r2SCAN run on hexagonal Ti2AlC (No. 194), MAX phase, uniaxial tension along [2-1-10], all other stress components relaxed finished: Young's modulus E in the linear elastic regime = 303 GPa
r2SCAN run on BAs (F-43m), in tension along [210], other stresses relaxed finished: Young's modulus E in the linear elastic regime = 296 GPa
r2SCAN run on monoclinic ZrO2 (No. 14), baddeleyite-type, a < b < c setting, β = 99°, fully relaxed uniaxial tension in the [010] direction finished: Young's modulus E in the linear elastic regime = 229 GPa